First-principles data

the (110) β-BaZrF6 surface (6.3 Å thick film) was studied in PBEsol, where its surface energy equals 0.3 J/m².
Within r2SCAN+SOC, the (100) HfZr5N5 surface (C2/m, no. 12) (9.6 Å thick film) is found to have a surface energy of 2.9 J/m².
Within optB88-vdW, the (110) Ti3Se4 surface (C2/m, no. 12) (10.0 Å thick film) (remark: doubtful: it includes the strain energy of another functional's geometry) is found to have a surface energy of 0.9 J/m².
Within PBEsol, the (100) Sc2Zn surface (Pnma, no. 62) (9.2 Å thick film) is found to have a surface energy of 1.6 J/m².